DFT results

At the ωB97M-V//r²SCAN+rVV10 level, the reaction Ru(CO)3(dmbd·H)* + H2 → Ru(CO)2(dmbd·H)(H2)* + CO on methylated amorphous SiO2 (a model of SiOCH), with 2.8 Si-CH3 and 1.4 OH per nm², carrying the product of O-H* + Ru(dmbd)(CO)3 → O-Ru(CO)3(dmbd·H)* (1.45 nm² cell) (remark: not checked against measurements; one patch of a glass that a learned potential made; the ligand could probably leave far faster unaided; the saddle may be that of another motion; the slab may have a lower form) shows an activation energy from the adsorbed state of 1.19 eV and a transition-state energy relative to the separated reactants of 1.11 eV. At the HSE06-D3(BJ)//r²SCAN+rVV10 with a ωB97M-V cluster correction level, the etch step (*Si)(*SiH)SiF2 + HF(g) + HF(g) → (*SiH)SiF3 + *SiH + HF(g) (HF breaking the Si-Si back bond, with a second HF as the proton's relay; once the site has reacted with 1 HF) on hydrogen-terminated silicon (110) with one Si-H bond per top-layer atom (1.25 nm² cell) (remark: r2SCAN+rVV10 missed its lab check on barriers; a higher saddle may lie on the way) shows an activation barrier relative to the adsorbed reactants of 1.55 eV, a transition-state energy relative to the separated reactants of 0.93 eV and an energy barrier for the reverse reaction, starting from an intermediate of 3.18 eV.